First-principles data

Formula; Space group; System; Theory; Remark; Result
amorphous SiO₂ with 4.1 OH/nm²; -; "reaction BuCCH → C6H9* + H* (by C-H scission, opening one of the surface's Si-O bonds; BuCCH = 1-hexyne), simulation cell cross-section 1.45 nm²"; HSE06-D3(BJ)//r2SCAN+rVV10; "not checked against measurements; one patch of a glass that a learned potential made; the slab has a lower form"; reaction energy (from the separated reactants to the adsorbed products, with the surface annealed) -0.42 eV
bare W(100); -; one impact of a neutral 25 eV He atom, incident along the normal, on a line that passes 1.27 Å from W at the top and 1.01 Å from W 1.5 Å below the top, slab at 0 K, depths below the host's highest atom, negative above it; r2SCAN molecular dynamics; one trajectory, not a mean; "distance from the projectile to its nearest atom (at 12.4 fs) 1.15 Å; distance from the projectile to its nearest atom (at 13.7 fs) 1.02 Å; distance from the projectile to its nearest atom (at 19 fs) 1.20 Å; distance from the projectile to its nearest atom (at 23.5 fs) 2.39 Å; distance from the projectile to its nearest atom (at 27.6 fs) 2.84 Å; distance from the projectile to its nearest atom (at 31.7 fs) 3.66 Å"
amorphous phase of InGaZnO₄ (270 K/ps quench); -; "In atom (bonded to 6 O; 2.46 Å from the defect) at interstitial H (charge +1; as a hydroxyl; nearest metals Ga at 2.3 Å, In at 2.5 Å, Ga at 2.5 Å, Zn at 2.6 Å and Ga at 2.7 Å)"; LAK on r2SCAN geometries; "such values missed their lab check, which had only other elements; a learned potential made the glass"; quadrupole coupling C_Q of ¹¹⁵In -71 MHz
adsorbed SiH₃ on Co(0001); -; -; rev-vdW-DF2; -; "net Bader charge on the adsorbate 0.06 e; work function change on adsorption (one adsorbate per 0.85 nm²) -0.34 eV; highest harmonic wavenumber of the adsorbate 2144 cm-1"
amorphous WO3 with 4.1 OH per nm² (a model of tungsten's native oxide); -; bis(cyclopentadienyl)ruthenium adsorbed, 1.46 nm² cell; optB88-vdW//r2SCAN+rVV10; "not checked against measurements; one patch of a glass that a learned potential made"; molecular adsorption energy (negative if bound) -1.13 eV
SiMe3Cl adsorbed on fluorinated rutile SnO2(110), with 4.7 terminal F and 4.7 bridging F per nm²; -; molecularly adsorbed at 0.78 per nm²; r2SCAN+rVV10; "not checked against measurements; depends on the slab's thickness"; adsorption energy (negative if bound) -0.52 eV
H₃PO₄-mediated Si–O bond hydrolysis in Si(OH)F₂–OSi(OH)₃ (SiO₂ cluster model) in water; -; associative pathway, 3 additional explicit waters, etchant concentration 1 mol/L; ωB97M-V/C-PCM//B3LYP-D4; "this method missed its lab check; in ωB97M-V/SMD it lies below a neighboring minimum, so is no barrier from that side"; Gibbs energy of the third transition state relative to the separated reactants (H transfer, 25 °C) 51.8 kJ/mol
fluorite calcium difluoride; -; Y_Ca; HSE06; "a further charge may be stable; this method missed its lab check"; "highest stable charge 1 e; lowest stable charge 0.00 e"
gaseous AlH2⁻; -; anion of: aluminium dihydride; ωB97M-V//ωB97X-D3(BJ); -; ground-state spin multiplicity 1
SiMe3Cl adsorbed on bare RuAl(110); -; coverage 1.00 per nm², intact; r2SCAN+rVV10; at best metastable, as a reacted form is lower in r2SCAN+rVV10; "deformation energy of the surface 0.05 eV; deformation energy of the adsorbate 0.04 eV; interaction energy of the deformed adsorbate and surface -0.98 eV; nonlocal dispersion term of the adsorption energy -0.42 eV"
Ge–Sn bond cleavage in GeH₃-SnH₃ (a cluster model of GeSn) by OH⁻ in aqueous solution; -; extra explicit H2O: 3, etchant: 1 mol/L, pathway: direct, no adduct; ωB97M-V/C-PCM//B3LYP-D4; "this method missed its lab check; the change with temperature is unreliable"; log10 of the Eyring rate per bond in s⁻¹ (80 °C, 1 mol/L of etchant) -2.1
aqueous half-reaction [Sn(C2O4)(OH)4]²⁻ + 2 H⁺ + 2 e⁻ ⇌ [Sn(C2O4)(OH)2]²⁻ + 2 H2O; -; ligand, in any protonation state: oxalate; ωB97M-V/C-PCM//B3LYP-D4 with no outer waters; the same calculation in ωB97M-V/SMD missed its lab check; standard reduction potential vs SHE -0.03 V
the gas-phase dissociation SiH3CH2SiH2Me⁺ → SiH3CH2SiH2⁺ (rearranged) + CH3; -; parent molecule: 1,3-disilabutane; ωB97M-V//ωB97X-D3(BJ); not checked against measurements; dissociation energy at 0 K 0.75 eV
•Si≡SiO2 dangling-bond center close to the interface between SiO₂ and (110)-oriented Si₀.₇₅Ge₀.₂₅ biaxially strained to Si; -; 1.4 Å into the amorphous SiO2 from interface 1, total charge 0, reaction: Si• + HCl → Si-Cl + H; r2SCAN; "one path at one site in one model; only H's modes are counted, with one too many at the saddle; not checked against measurements"; "zero-point correction to the forward barrier (with hydrogen) -0.134 eV; zero-point correction to the forward barrier (with deuterium) -0.095 eV; zero-point correction to the reverse barrier (with hydrogen) 0.034 eV; zero-point correction to the reverse barrier (with deuterium) 0.024 eV; zero-point correction to the reaction energy (with hydrogen) -0.168 eV; zero-point correction to the reaction energy (with deuterium) -0.119 eV"
ZrCl₃⁻ + NH₂ dissociation channel of gas-phase ZrCl₃(NH₂)⁻; -; -; ωB97M-V//ωB97X-D3(BJ); "not checked against measurements; a ground state's spin is unsure"; dissociation energy at 0 K 3.92 eV
wurtzite GaN; P63mc; Fe on Ga's site next to interstitial H, charge 0, spin 2, about Cs symmetry, nucleus: Ga with 4 N at 1.94 to 1.96 Å, 2.93 Å from the atom with the most spin, mean of 2 alike; HSE06; -; "quadrupole coupling eQVzz/h of ⁶⁹Ga -3.14 MHz; field-gradient asymmetry η 0.64; net spin on the atom (in its Voronoi cell) 0.008 electrons; net s spin on the atom (in its PAW sphere) 0.002 electrons; net p spin on the atom (in its PAW sphere) 0.003 electrons; net d spin on the atom (in its PAW sphere) 0.004 electrons"